Formula  System  Theory  Remark  Log10 of the forward rate constant in s⁻¹ (200 °C)  Log10 of the forward rate constant in s⁻¹ (300 °C)  Log10 of the forward rate constant in s⁻¹ (400 °C)  Log10 of the backward rate constant in s⁻¹ (300 °C, per site at unit coverages)
dissociation of SiH₂N(C(CH₃)(NCH₃))(CH₃)* into Me-amd* and SiH₂* on Ru(0001)  Me-amd: N,N'-dimethylacetamidinate  harmonic transition-state theory on optB88-vdW//rev-vdW-DF2  the same calculation in rev-vdW-DF2 missed its lab check on barriers  10.8  11.4  11.8  8.3
reaction MoO(acac)2(OH)* → MoO(acac)2* + OH* on Mo(110)  acac: acetylacetonate  harmonic transition-state theory on RPBE//rev-vdW-DF2  -  7.1  8.2  9.0  2.8